{"compound": "low-density amorphous InGaZnO4 (4.75 g/cm³)", "system": "In atom (bonded to 5 O; 3.79 Å from the defect) at an O vacancy holding one H (charge -1; as H on metal; the missing O was bonded to 1 In, 2 Ga and 1 Zn; nearest metals Ga at 1.9 Å, Ga at 2.2 Å, In at 2.3 Å, Ga at 2.9 Å and Zn at 3.0 Å)", "method": "LAK on r2SCAN geometries", "remark": "such values missed their lab check, which had only other elements; a learned potential made the glass; metals trap two of the electrons, and in HSE06 such forms are almost never as stable as charge +1", "quadrupole coupling C_Q of ¹¹⁵In [MHz]": 197}